First-principles data

Task: estimate the SCAN+rVV10 result for an antimony substitutional on mercury (site 1 of 3) in Hg3Cd3MgS7 in P1 (1 out of 6) (remark: doubtful: it includes the strain energy of another functional's geometry).
Answer: substitution energy E_sub 1.52 eV

Q: What does hybrid DFT (HSE06) give for a rhodium substitutional on titanium in C15 Co2Ti (1 out of 8) (remark: doubtful: it includes the strain energy of another functional's geometry)?
A: The substitution energy E_sub is -0.25 eV.

Task: estimate the hybrid DFT (HSE06) result for a vanadium substitutional on aluminum in B2 AlNi in Pm-3m (1 out of 16) (remark: doubtful).
Answer: substitution energy E_sub 1.14 eV

Task: estimate the DFT-PBEsol result for a germanium substitutional on silicon in In2Si2O7 in Fd-3m (1 out of 8).
Answer: substitution energy E_sub 3.02 eV

Q: What does hybrid DFT (HSE06) give for Pt substituting for Pd (site 2 of 3) in IrPd5 in P-6m2 (1 in 45) (remark: doubtful: it includes the strain energy of another functional's geometry)?
A: The substitution energy E_sub is -0.07 eV.

Task: estimate the r2SCAN+rVV10 result for an iron substitutional on silicon in TiSrSi2O7 in Cmcm (1 out of 8).
Answer: substitution energy E_sub 6.39 eV

Task: estimate the DFT-PBEsol result for a bismuth substitutional on silicon in Ti2WC2Si in P63/mmc (1 out of 8).
Answer: substitution energy E_sub 1.58 eV

Q: What does DFT-PBEsol give for an iron substitutional on ruthenium in Ni3RuLa2Si4 in P-4m2 (1 out of 4)?
A: The substitution energy E_sub is 0.64 eV.

Q: What does PET-OMat-S (machine-learned potential) give for a barium substitutional on strontium (site 1 of 2) in AuSrP in P-6m2 (1 out of 12)?
A: The substitution energy E_sub is 0.17 eV.

Q: What does DFT (LDA) give for a selenium substitutional on iodine (site 2 of 5) in NbI5 in P21/c (1 out of 20)?
A: The substitution energy E_sub is 1.49 eV.

Q: What does DFT-PBEsol give for Mn substituting for Ni (next to 6 Te) in Ni2SbTe3 in P-3m1 (1 in 12)?
A: The substitution energy E_sub is 0.57 eV.

Task: estimate the DFT (r2SCAN) result for a carbon substitutional on zinc in ZnTe in F-43m (1 out of 16).
Answer: substitution energy E_sub 5.79 eV